First-principles data

Within the learned potential PET-MAD, at its own relaxed structure and not DFT's, the lanthanum aluminum silicide LaAl₄Si₃ (R3̄m, no. 166) is found to have a volume in a learned potential, at its own relaxed structure of 20.39 Å³ per atom, a formation energy in a learned potential, at its own relaxed structures of -0.205 eV per atom and an energy above rivals in a learned potential, at its own relaxed structures of 87 meV per atom. Within the learned potential PET-MAD, at its own relaxed structure and not DFT's, the copper silicide Cu₇Si₂ (P3̄m1, no. 164) is found to have a volume in a learned potential, at its own relaxed structure of 11.62 Å³ per atom, a formation energy in a learned potential, at its own relaxed structures of -0.024 eV per atom and an energy above rivals in a learned potential, at its own relaxed structures of 56 meV per atom. Within the learned potential PET-MAD, at its own relaxed structure and not DFT's, AlO (P21/m) is found to have a volume in a learned potential, at its own relaxed structure of 12.29 Å³ per atom, a formation energy in a learned potential, at its own relaxed structures of -2.580 eV per atom and an energy above rivals in a learned potential, at its own relaxed structures of 173 meV per atom. Within the learned potential PET-MAD, at its own relaxed structure and not DFT's, NbAuSn2 (Pm) is found to have a volume in a learned potential, at its own relaxed structure of 21.18 Å³ per atom, a formation energy in a learned potential, at its own relaxed structures of -0.049 eV per atom and an energy above rivals in a learned potential, at its own relaxed structures of 97 meV per atom.